r2SCAN+rVV10 gives HfWVIrO8 (Pmmm) a density of states within about 0.4 eV of the Fermi energy of 0.513 states/eV per atom, a spin polarisation of the electronic states near the Fermi level of -2.70 % and a largest local magnetic moment (spin contribution) of 0.296 Bohr magnetons.
r²SCAN gives rhombohedral CGeSi$_{2}$ (#160) a density of states within about 0.4 eV of the Fermi energy of 0.156 states/eV per atom.
PBE predicts that orthorhombic AsPTa$_{2}$ (#38) has a density of states within about 0.4 eV of the Fermi energy of 0.335 states/eV per atom.
LAK predicts that a neutral vacant P site ($\mathrm{Va_{P}}$) in hexagonal CaCuP (#194) (simulation box of 24 atoms) has a density of states within about 0.4 eV of the Fermi energy of 0.284 states/eV per atom.
LDA predicts that tetragonal SnWO$_{4}$ (tin(II) tungstate) (#109) has a density of states within about 0.4 eV of the Fermi energy of 0.494 states/eV per atom.
PBEsol gives RuB2 (Pmmn) a density of states within about 0.4 eV of the Fermi energy of 0.257 states/eV per atom.
PBEsol gives Cl substituting for N (site 2 of 2) in TaNbN (P31m) (1 in 9) a density of states within about 0.4 eV of the Fermi energy of 0.511 states/eV per atom.
PBE predicts that S substituting for N (site 3 of 6) in HfZr4TiN6 (Cm) (1 in 18) has a density of states within about 0.4 eV of the Fermi energy of 0.322 states/eV per atom.
PBE gives TaSiC2 (P63mc) a density of states within about 0.4 eV of the Fermi energy of 0.356 states/eV per atom.
PBE predicts that AlAg3 (Pm-3m) has a density of states within about 0.4 eV of the Fermi energy of 0.304 states/eV per atom, a free-carrier plasma energy averaged over all directions of 8.264 eV, a (ρλ)_avg over directions of 8.876 10⁻¹⁶ Ω m² and a mixing enthalpy (reference states: Al and Ag, both in space group Fm$\bar{3}$m) of -52.63 meV/atom.
r²SCAN predicts that RuIr2VO8 (Cmm2) has a density of states within about 0.4 eV of the Fermi energy of 0.384 states/eV per atom, a spin polarisation of the electronic states near the Fermi level of 25.63 % and a largest local magnetic moment (spin contribution) of 0.841 Bohr magnetons.
r²SCAN gives the (11$\bar{2}$0) face of NiAs-type chromium monoantimonide (#194) (8.0 Å thick layer) a density of states within about 0.4 eV of the Fermi energy of 0.495 states/eV per atom, a spin polarisation of the electronic states near the Fermi level of 45.98 % and a largest local magnetic moment (spin contribution) of 3.627 Bohr magnetons.
rVV10 predicts that monoclinic MoNbS$_{2}$Se$_{2}$ (#6) has a density of states within about 0.4 eV of the Fermi energy of 0.568 states/eV per atom.
BLYP gives hexagonal HfN$_{2}$W (#187) a density of states within about 0.4 eV of the Fermi energy of 0.191 states/eV per atom.
PBE gives tetragonal NbO$_{6}$Pb$_{2}$Zr (#83) a density of states within about 0.4 eV of the Fermi energy of 0.321 states/eV per atom.
PBE predicts that hexagonal BSi$_{2}$Ti$_{6}$ (#189) has a density of states within about 0.4 eV of the Fermi energy of 0.723 states/eV per atom.
TPSS predicts that Au incorporated on the Pd sublattice ($\mathrm{Au_{Pd}}$) (11-fold site) in trigonal GePd$_{6}$Si$_{2}$ (#157) (1-in-18 replacement) has a density of states within about 0.4 eV of the Fermi energy of 0.176 states/eV per atom.
GFN1-xTB (tight binding) predicts that a neutral vacant C site ($\mathrm{Va_{C}}$) (next to 4 Si) in monoclinic C$_{3}$Ge$_{2}$Si$_{4}$Sn (#8) (simulation box of 30 atoms) has a density of states within about 0.4 eV of the Fermi energy of 0.208 states/eV per atom.
r2SCAN+rVV10 predicts that a neutral vacant Hf site ($\mathrm{Va_{Hf}}$) in CHf$_{2}$Sn MAX phase (simulation box of 32 atoms) has a density of states within about 0.4 eV of the Fermi energy of 0.287 states/eV per atom.
WC gives cubic NbTa$_{3}$ (#225) a density of states within about 0.4 eV of the Fermi energy of 1.340 states/eV per atom.
r²SCAN predicts that neutral antisite Nb on the Ta sublattice ($\mathrm{Nb_{Ta}}$) in orthorhombic NbP$_{2}$Ta (#44) (simulation box of 32 atoms) has a density of states within about 0.4 eV of the Fermi energy of 0.244 states/eV per atom.
PBEsol predicts that orthorhombic Ru$_{2}$Si$_{3}$WZr$_{3}$ (#38) has a density of states within about 0.4 eV of the Fermi energy of 0.393 states/eV per atom.
r2SCAN+SOC predicts that Bi incorporated on the Mo sublattice ($\mathrm{Bi_{Mo}}$) (site 1 of 2) in hexagonal MoN (molybdenum mononitride) (#194) (1-in-16 replacement) has a density of states within about 0.4 eV of the Fermi energy of 0.385 states/eV per atom.
PBE gives trigonal CoGeTi (#157) a density of states within about 0.4 eV of the Fermi energy of 0.806 states/eV per atom, a spin polarisation of the electronic states near the Fermi level of 4.49 % and a largest local magnetic moment (spin contribution) of 0.248 Bohr magnetons.